amorphous InGaZnO4 (cooled at 3 K/ps), O atom (neighbours Ga at 1.90 Å (which has 4 O), Zn at 1.99 Å (4 O), Zn at 2.19 Å (5 O), In at 2.25 Å (6 O)), defect-free, quenched sample 2, 1 eV broadening, energy scale calibrated to ZnO's measured peak
functional: r²SCAN with a full core hole
remark: such values missed their lab check; a learned potential made the glass
onset energy of the oxygen K-edge NEXAFS spectrum at the 0.25 Mb level: 532.32 eV
center of mass of the O K-edge XAS spectrum between 528 and 548 eV: 538.15 eV
oxygen K-edge absorption peak energy (1st of 2 peaks): 534.0 eV
position of the 2nd of 2 oxygen K-edge absorption peaks: 536.7 eV

amorphous indium-gallium oxide (1:1 In:Ga), O atom (neighbours Ga at 1.88 Å (which has 3 O), In at 2.12 Å (6 O), In at 2.17 Å (6 O); 3.1 Å from the defect) at an O vacancy (charge 0; the missing O was bonded to 1 In and 2 Ga; nearest metals Ga at 1.5 Å, Ga at 1.6 Å, In at 2.3 Å, In at 3.5 Å and Ga at 3.6 Å), 1 eV broadening, energy scale calibrated to ZnO's measured peak
functional: r²SCAN with half a core hole
remark: such values missed their lab check; a learned potential made the glass; includes a lasting rearrangement of the glass
onset energy of the oxygen K-edge NEXAFS spectrum at the 0.25 Mb level: 531.50 eV
center of mass of the O K-edge XAS spectrum between 528 and 548 eV: 538.26 eV
oxygen K-edge absorption peak energy (1st of 4 peaks): 533.7 eV
position of the 2nd of 4 oxygen K-edge absorption peaks: 536.6 eV
position of the 3rd of 4 oxygen K-edge X-ray absorption peaks: 539.4 eV
E_peak (O K-edge XAS, peak 4 of 4): 547.2 eV

amorphous indium-zinc oxide (1:3 In:Zn), O atom (neighbours Zn at 1.90 Å (which has 4 O), Zn at 2.04 Å (4 O), In at 2.14 Å (5 O), In at 2.19 Å (6 O)), defect-free, quenched sample 2, 1 eV broadening, energy scale calibrated to ZnO's measured peak
functional: r²SCAN with half a core hole
remark: such values missed their lab check; a learned potential made the glass
onset energy of the oxygen K-edge NEXAFS spectrum at the 0.25 Mb level: 531.69 eV
center of mass of the O K-edge XAS spectrum between 528 and 548 eV: 538.77 eV
oxygen K-edge absorption peak energy (1st of 3 peaks): 534.0 eV
position of the 2nd of 3 oxygen K-edge absorption peaks: 538.5 eV
position of the 3rd of 3 oxygen K-edge X-ray absorption peaks: 546.1 eV

amorphous In-Ga-Zn oxide (In:Ga:Zn = 4:1:1), O atom (of a hydroxyl; neighbours Zn at 2.08 Å (which has 4 O), In at 2.17 Å (5 O), In at 2.31 Å (5 O); H at 1.009 Å; 1.01 Å from the defect) at interstitial H (charge +1; as a hydroxyl; nearest metals Zn at 2.4 Å, In at 2.5 Å, In at 2.6 Å, In at 2.7 Å and In at 2.7 Å), 1 eV broadening, energy scale calibrated to ZnO's measured peak
functional: r²SCAN with half a core hole
remark: such values missed their lab check; a learned potential made the glass
onset energy of the oxygen K-edge NEXAFS spectrum at the 0.25 Mb level: 532.54 eV
center of mass of the O K-edge XAS spectrum between 528 and 548 eV: 540.14 eV
oxygen K-edge absorption peak energy (1st of 2 peaks): 534.4 eV
position of the 2nd of 2 oxygen K-edge absorption peaks: 540.3 eV